Calculations on Al$_5$GaP$_5$As (No. 8) with PBEsol yield a cell volume per atom of 20.8 Å³/atom.